With r2SCAN-D4//ωB97X-D3(BJ), we obtain for the gas-phase dissociative electron attachment e⁻ + GeH2Me2 → GeHMe2 + H⁻ (remark: not checked against measurements) a thermochemical onset at 0 K of 2.82 eV. With CCSD(T)//ωB97X-D3(BJ), we obtain for the gas-phase dissociative ionization e⁻ + Zn(OAc) → Zn⁺ + OAc + 2 e⁻ (remark: not checked against measurements) a thermochemical onset at 0 K of 11.62 eV. With r2SCAN-D4//ωB97X-D3(BJ), we obtain for the gas-phase dissociative electron attachment e⁻ + InMe(OSiMe3) → InMe⁻ + OSiMe3 (remark: not checked against measurements) a thermochemical onset at 0 K of 2.42 eV. Calculations on the gas-phase dissociative ionization e⁻ + AlMe2(NMe2) → AlMe2 + NMe2⁺ + 2 e⁻ with r2SCAN-D4//ωB97X-D3(BJ) (remark: not checked against measurements; a ground state's spin is unsure; the ion is taken intact, though it has a lower isomer) yield a thermochemical onset at 0 K of 12.39 eV. Calculations on the gas-phase dissociative ionization e⁻ + Rh(EtCp)(CO)2 → Rh(EtCp)(CO) + CO⁺ + 2 e⁻ with ωB97M-V//ωB97X-D3(BJ) (remark: not checked against measurements; a ground state's spin is unsure) yield a thermochemical onset at 0 K of 16.32 eV. With r2SCAN-D4//ωB97X-D3(BJ), we obtain for the gas-phase dissociative ionization e⁻ + WO(OMe)2 → W(OMe)2⁺ + O + 2 e⁻ (remark: not checked against measurements) a thermochemical onset at 0 K of 13.93 eV. Calculations on the dissociative attachment of a free electron to TaOF₂ (gas phase, products TaOF⁻ and F) with B2GP-PLYP-D3(BJ)//ωB97X-D3(BJ) (remark: not checked against measurements) yield a thermochemical onset at 0 K of 5.08 eV. Calculations on the gas-phase dissociative electron attachment e⁻ + InMe2(acac) → InMe2⁻ + acac (acac: acetylacetonato) with r2SCAN-D4//ωB97X-D3(BJ) (remark: not checked against measurements) yield a thermochemical onset at 0 K of 2.84 eV. With r2SCAN-D4//ωB97X-D3(BJ), we obtain for the gas-phase dissociative electron attachment e⁻ + Ge(CH2Ph)Cl3 → GeCl3⁻ + CH2Ph (remark: not checked against measurements) a thermochemical onset at 0 K of -1.19 eV. Calculations on the gas-phase dissociative ionization e⁻ + GeOCl → GeO⁺ + Cl + 2 e⁻ with B2GP-PLYP-D3(BJ)//ωB97X-D3(BJ) (remark: not checked against measurements) yield a thermochemical onset at 0 K of 12.10 eV. Calculations on the gas-phase dissociative ionization e⁻ + RuCl2(CO)2 → RuCl2(CO)⁺ + CO + 2 e⁻ with CCSD(T)//ωB97X-D3(BJ) (remark: not checked against measurements; a ground state's spin is unsure) yield a thermochemical onset at 0 K of 10.84 eV. With CCSD(T)//ωB97X-D3(BJ), we obtain for the gas-phase DEA reaction Si₂HCl₅ + e⁻ → SiCl₃SiHCl + Cl⁻ (parent molecule: pentachlorodisilane) (remark: not checked against measurements) a thermochemical onset at 0 K of 1.06 eV. Calculations on the gas-phase dissociative ionization e⁻ + Si(vinyl)Cl → Si(vinyl) + Cl⁺ + 2 e⁻ with CCSD(T)//ωB97X-D3(BJ) (remark: not checked against measurements) yield a thermochemical onset at 0 K of 17.40 eV. With ωB97M-V//ωB97X-D3(BJ), we obtain for the gas-phase ion-pair formation e⁻ + PbOCl2 → PbOCl⁺ (rearranged) + Cl⁻ + e⁻ (remark: not checked against measurements) a thermochemical onset at 0 K of 6.30 eV. Calculations on the dissociative attachment of a free electron to IrFCl₂ (gas phase, products IrCl₂⁻ and F) with ωB97M-V//ωB97X-D3(BJ) (remark: not checked against measurements) yield a thermochemical onset at 0 K of 0.09 eV. Calculations on the gas-phase dissociative electron attachment e⁻ + WHF → WH + F⁻ with ωB97M-V//ωB97X-D3(BJ) (remark: not checked against measurements) yield a thermochemical onset at 0 K of 2.38 eV. With ωB97M-V//ωB97X-D3(BJ), we obtain for dissociative electron capture by NiI(NH₂) in the gas phase giving NiI + NH₂⁻ (remark: not checked against measurements) a thermochemical onset at 0 K of 2.12 eV. Calculations on dissociative electron capture by gaseous InH₃(CO) to form the InH₃⁻ anion and neutral CO with r2SCAN-D4//ωB97X-D3(BJ) (remark: not checked against measurements) yield a thermochemical onset at 0 K of -0.39 eV. With PBE0-D3(BJ)//ωB97X-D3(BJ), we obtain for the gas-phase dissociative ionization e⁻ + SnCl2(NHMe2) → SnCl(NHMe2) + Cl⁺ + 2 e⁻ (remark: not checked against measurements) a thermochemical onset at 0 K of 17.11 eV. Calculations on the gas-phase dissociative electron attachment e⁻ + Cu(acac)(OH2) → Cu(OH2)⁻ (as loosely held pieces) + acac (acac: acetylacetonato) with B2GP-PLYP-D3(BJ)//ωB97X-D3(BJ) (remark: not checked against measurements) yield a thermochemical onset at 0 K of 2.73 eV. Calculations on the gas-phase DEA reaction e⁻ + ReI → Re + I⁻ with r2SCAN-D4//ωB97X-D3(BJ) (remark: not checked against measurements; a ground state's spin is unsure) yield a thermochemical onset at 0 K of -0.47 eV. With CCSD(T)//ωB97X-D3(BJ), we obtain for the gas-phase dissociative electron attachment e⁻ + LaMe2(OH) → LaMe2⁻ + OH (remark: not checked against measurements) a thermochemical onset at 0 K of 4.33 eV. With B2GP-PLYP-D3(BJ)//ωB97X-D3(BJ), we obtain for the gas-phase dissociative ionization e⁻ + IrCp(CO)(NH3) → IrCp(NH3)⁺ + CO + 2 e⁻ (remark: not checked against measurements) a thermochemical onset at 0 K of 8.77 eV. With CCSD(T)//ωB97X-D3(BJ), we obtain for the gas-phase dissociative ionization e⁻ + Mg(OH)(OMe) → Mg(OMe)⁺ + OH + 2 e⁻ (remark: not checked against measurements) a thermochemical onset at 0 K of 12.04 eV. With r2SCAN-D4//ωB97X-D3(BJ), we obtain for the gas-phase ion-pair formation e⁻ + MoCpMe → MoCp⁺ + CH3⁻ + e⁻ (remark: not checked against measurements) a thermochemical onset at 0 K of 8.88 eV. With r2SCAN-D4//ωB97X-D3(BJ), we obtain for the gas-phase DEA reaction POBr₃ + e⁻ → PBr₃ + O⁻ (remark: not checked against measurements) a thermochemical onset at 0 K of 3.70 eV. Calculations on the gas-phase dissociative ionization e⁻ + ZrCp(NMe2) → Zr(NMe2) + Cp⁺ + 2 e⁻ with PBE0-D3(BJ)//ωB97X-D3(BJ) (remark: not checked against measurements; a ground state's spin is unsure) yield a thermochemical onset at 0 K of 12.82 eV. With ωB97M-V//ωB97X-D3(BJ), we obtain for the dissociative attachment of a free electron to TeO₂Cl (gas phase, products TeOCl⁻ and O) (remark: not checked against measurements; a ground state's spin is unsure) a thermochemical onset at 0 K of 0.06 eV. Calculations on the gas-phase dissociative ionization e⁻ + Al(MeCp)Me → AlMe + MeCp⁺ + 2 e⁻ with r2SCAN-D4//ωB97X-D3(BJ) (remark: not checked against measurements; a ground state's spin is unsure) yield a thermochemical onset at 0 K of 9.98 eV. Calculations on the gas-phase dissociative ionization e⁻ + Ni(MeCp)2 → Ni(MeCp)⁺ + MeCp + 2 e⁻ with ωB97M-V//ωB97X-D3(BJ) (remark: not checked against measurements; a ground state's spin is unsure) yield a thermochemical onset at 0 K of 10.12 eV. With CCSD(T)//ωB97X-D3(BJ), we obtain for the gas-phase ion-pair formation e⁻ + ZrClBr3 → ZrClBr2⁺ + Br⁻ + e⁻ (remark: not checked against measurements) a thermochemical onset at 0 K of 8.69 eV. With r2SCAN-D4//ωB97X-D3(BJ), we obtain for the reaction TaOI(g) + e⁻ → TaO⁺(g) + I(g) + 2e⁻ (remark: not checked against measurements; includes a large, rough spin-orbit shift; a ground state's spin is unsure) a thermochemical onset at 0 K of 11.00 eV.